Q: What does DFT (PBEsol) give for ZrMoCoSi2 (space group I-4m2) ((001)-plane biaxial strain: +1%)?
A: The density of states within about 0.2 eV of the Fermi level is 1.041 states/eV per atom, the spin polarisation near the Fermi level is -25.17 %, the largest spin moment on one atom is 0.649 μB, the energy relative to the unstrained cell is 1.836 meV/atom and the mean in-plane stress, positive in tension is 1.745 GPa.

Q: What does DFT-LDA give for Ta2ReMoP4 (space group Pmm2)?
A: The density of states within about 0.2 eV of the Fermi level is 0.507 states/eV per atom.

Task: estimate the DFT (PBE) result for Au (space group Im-3m) (remark: doubtful).
Answer: density of states within about 0.2 eV of the Fermi level 0.280 states/eV per atom

Task: estimate the r2SCAN meta-GGA result for PbZnSe2 (space group R-3m) ((0001)-plane biaxial strain: -3.6%) (remark: doubtful).
Answer: density of states within about 0.2 eV of the Fermi level 0.043 states/eV per atom

Task: estimate the DFT (PBEsol) result for PbGeO2Te (space group I4mm) (constrained to the PbSnO2Te lattice).
Answer: density of states within about 0.2 eV of the Fermi level 0.545 states/eV per atom

Task: estimate the DFT (PBEsol) result for WReO6 (space group P4/mmm) (+3% equibiaxial strain in (110), other strain components zero).
Answer: density of states within about 0.2 eV of the Fermi level 0.186 states/eV per atom

Q: What does optB86b-vdW give for ScPb2PS6 (space group Fm-3m)?
A: The density of states within about 0.2 eV of the Fermi level is 0.480 states/eV per atom.

Q: What does r2SCAN meta-GGA give for MnNi2Al (space group Fm-3m)?
A: The density of states within about 0.2 eV of the Fermi level is 0.640 states/eV per atom, the mean Fermi velocity is 4.577 10⁵ m/s, the spin polarisation near the Fermi level is -47.34 % and the largest spin moment on one atom is 3.669 μB.

Q: What does MS2 give for Sn2GePb (space group Pmm2)?
A: The density of states within about 0.2 eV of the Fermi level is 0.124 states/eV per atom.

Task: estimate the SCAN result for Cr2HfZrN4 (space group Cmmm) ((001)-plane biaxial strain: -1.5%).
Answer: density of states within about 0.2 eV of the Fermi level 0.324 states/eV per atom, spin polarisation near the Fermi level 15.12 % and largest spin moment on one atom 2.797 μB

Task: estimate the LAK result for PbTiN2 (space group R-3m).
Answer: density of states within about 0.2 eV of the Fermi level 0.115 states/eV per atom

Q: What does DFT (PBEsol) give for FeB-type hafnium monosilicide (-1% [100] uniaxial strain)?
A: The density of states within about 0.2 eV of the Fermi level is 0.224 states/eV per atom, the energy relative to the unstrained cell is 0.998 meV/atom and the uniaxial stress, positive in tension is -1.913 GPa.